First-principles data

compound & space group & case & theory & plasma frequency of the Drude term [eV] \\
\hline
Mn3Fe2Ge3 & P63/mcm & - & r2SCAN, from the optical spectrum & 3.17 \\
RbK3Mg2Sb2 (rubidium potassium magnesium antimonide) & P4mm & - & r2SCAN, from the optical spectrum & 1.51 \\
Ba2SrC6F5 & P63/mmc & - & r2SCAN, from the optical spectrum & 3.35 \\
rutile TaO2 & P42/mnm & - & r2SCAN, from the optical spectrum & 4.97 \\
NaCaSi4 (sodium calcium silicide) & R-3m & - & r2SCAN, from the optical spectrum & 2.39 \\
Ba4Bi3SnO12 (barium bismuth tin oxide) & R-3 & - & r2SCAN+rVV10, from the optical spectrum & 2.28 \\
Li4ScTi3O8 (lithium scandium titanium oxide) & P-4m2 & - & r2SCAN, from the optical spectrum & 3.48 \\
CN3Th4 & Pm-3m & - & r2SCAN, from the optical spectrum & 5.38 \\
intermetallic MgAuGa & Pnma & - & r2SCAN, from the optical spectrum & 5.84 \\
LiZrSe2 & I41/amd & wavelength: 555, thickness: 200 & PBEsol, from the optical spectrum & 3.90 \\
KSr3Ta4O12 (potassium strontium tantalum oxide) & P4/mmm & - & r2SCAN, from the optical spectrum & 4.51 \\
intermetallic Li3Pd & Fm-3m & - & r2SCAN, from the optical spectrum & 5.79 \\